Simulation summary

DFT (r2SCAN) gives HfZr<sub>9</sub>Ga<sub>6</sub>O<sub>2</sub> (space group P1, #1) (far pair) a shortest distance between the two Hf atoms of 5.312 Å.

DD-r2SCANH gives PbCd<sub>3</sub>SSe<sub>3</sub> (space group Pmm2, #25) a calculated band gap of 1.81 eV.

DFT (r2SCAN) predicts that SnZnCrSe<sub>4</sub> (space group Imma, #74) has a density of states within about 0.4 eV of the Fermi level of 0.334 states/eV per atom, a spin polarisation near the Fermi level of 29.85 % and a largest spin moment on one atom of 3.186 μB.

hybrid DFT (HSE06) gives neutral antisite arsenic on the antimony sublattice in a sheet of SbAsO<sub>3</sub> (30-atom cell) (remark: doubtful) an electron affinity of 1.44 eV.

GFN1-xTB (tight binding) gives InGa<sub>3</sub>Al<sub>8</sub>As<sub>12</sub> (space group Cm, #8) a volume of 22.4 Å³/atom.

DFT-PBEsol predicts that the (100) surface plane of KCd<sub>2</sub>F<sub>5</sub> (space group Immm, #71) (7.0 Å film) has an electron affinity of 3.68 eV.

DFT (r2SCAN) predicts that the (100) surface plane of tetragonal zirconium trialuminide (8.0 Å film) has a mean distance to the nearest neighbour of 2.819 Å, a distance between the film's outermost nuclei of 6.285 Å and a shortest distance between two atoms of 2.776 Å.

r2SCAN+rVV10 predicts that substitutional zinc on the gold site in LaAuO (space group P4/nmm, #129) (1 in 16) has a calculated widest gap near the Fermi level of 0.360 eV and a calculated gap between filled and empty levels of 0.000 eV.

DFT (r2SCAN) predicts that the (10-10) surface plane of La<sub>3</sub>RhIn<sub>3</sub>Sn<sub>2</sub> (space group P-62m, #189) (19.9 Å film) has a work function of 3.20 eV.

DFT-PBEsol gives substitutional indium on the zinc site in Au<sub>7</sub>Zn (space group Fm-3m, #225) (1 in 4) a substitution energy of -0.08 eV.

hybrid DFT (HSE06) gives K substituting for Na (site 1 of 2) in Na2ZnO2 (space group P21/c) (1 in 16) a calculated widest gap near the Fermi level of 3.092 eV and a calculated gap between filled and empty levels of 3.092 eV.

PBEsol+DMFT predicts that ZrNb2CN2 (space group P-3m1) has a largest lasting moment of a d shell in the paramagnet of 0.060 μB and a largest instantaneous moment of a d shell of 1.639 μB.